First-principles data

1. β-N₄Si₃, Zn substituting for Si, neutral, 2 unpaired electrons: r²SCAN distance between Zn and its 2 nearest N neighbours 1.90 Å, Zn–N distance (3rd nearest N atom) 1.93 Å, Zn–N distance (4th nearest N atom) 1.95 Å